Computed values

Within transition-state theory on r2SCAN+rVV10, a lone Sn adatom on stepped Ag(111) at the B step (triangular microfacet) (remark: this method missed its lab check on barriers; the adatom is metastable, as it's lower once it enters or rearranges the surface; the prefactor is assumed, and may be tenfold off; only a scale, as the barrier is under 3 kT) is found to have a rate per path of descending the step by exchange (25 °C) of 1.3e+12 s⁻¹, a rate per path of descending the step by exchange (100 °C) of 1.3e+12 s⁻¹, a rate per path of descending the step by exchange (250 °C) of 1.3e+12 s⁻¹ and a rate per path of descending the step by exchange (400 °C) of 1.3e+12 s⁻¹. a single Mg adatom at a close-packed step of Nb(110) was studied in transition-state theory on RPBE with PBEsol's prefactor (remark: the same calculation in r2SCAN+rVV10 missed its lab check on barriers; the slab's magnetism may be an artefact; the prefactor is assumed, and may be tenfold off), where its rate per path of descending the step by exchange (25 °C) equals 5.3e-05 s⁻¹, its rate per path of descending the step by exchange (100 °C) equals 0.11 s⁻¹, its rate per path of descending the step by exchange (250 °C) equals 660 s⁻¹ and its rate per path of descending the step by exchange (400 °C) equals 82000 s⁻¹. a single palladium adatom at an A-type step, with its square microfacet, on Au(111) was studied in transition-state theory on PBEsol with r2SCAN+rVV10's prefactor (remark: the same calculation in r2SCAN+rVV10 missed its lab check on barriers; the prefactor is assumed, and may be tenfold off), where its rate per path of descending the step by exchange (25 °C) equals 2.7e+08 s⁻¹, its rate per path of descending the step by exchange (100 °C) equals 1.5e+09 s⁻¹, its rate per path of descending the step by exchange (250 °C) equals 1.1e+10 s⁻¹ and its rate per path of descending the step by exchange (400 °C) equals 3.2e+10 s⁻¹. Within transition-state theory on RPBE with r2SCAN+rVV10's prefactor, a lone Fe adatom on stepped Cu(111) at the B step (triangular microfacet) (remark: the same calculation in r2SCAN+rVV10 missed its lab check on barriers; the prefactor is assumed, and may be tenfold off) is found to have a rate per path of descending the step by exchange (25 °C) of 2e+10 s⁻¹ and a rate per path of descending the step by exchange (100 °C) of 5.2e+10 s⁻¹. Within transition-state theory on RPBE with r2SCAN+rVV10's prefactor, a Ta monomer at a close-packed step on Pt(100) (remark: the same calculation in r2SCAN+rVV10 missed its lab check on barriers; the adatom is metastable, as it's lower once it enters or rearranges the surface; the prefactor is assumed, and may be tenfold off) is found to have a rate per path of descending the step by exchange (25 °C) of 1.5e+10 s⁻¹ and a rate per path of descending the step by exchange (100 °C) of 4.2e+10 s⁻¹. Within transition-state theory on RPBE with PBEsol's prefactor, a lone Co adatom on stepped Ru(0001) at the B step (triangular microfacet) (remark: the same calculation in r2SCAN+rVV10 missed its lab check on barriers; the prefactor is assumed, and may be tenfold off) is found to have a rate per path of descending the step by exchange (25 °C) of 0.55 s⁻¹, a rate per path of descending the step by exchange (100 °C) of 200 s⁻¹, a rate per path of descending the step by exchange (250 °C) of 170000 s⁻¹ and a rate per path of descending the step by exchange (400 °C) of 7.3e+06 s⁻¹. Within transition-state theory on PBEsol, a Pd monomer at a close-packed step on Rh(100) (remark: the same calculation in r2SCAN+rVV10 missed its lab check on barriers; the prefactor is assumed, and may be tenfold off) is found to have a rate per path of descending the step by exchange (25 °C) of 6.8e-13 s⁻¹, a rate per path of descending the step by exchange (100 °C) of 6.1e-08 s⁻¹, a rate per path of descending the step by exchange (250 °C) of 0.027 s⁻¹ and a rate per path of descending the step by exchange (400 °C) of 36 s⁻¹.